Simulation summary

Crystal & Theory & Energy of formation [eV per atom] \\
\hline
L10 PtZn & r²SCAN+rVV10 & -0.63 \\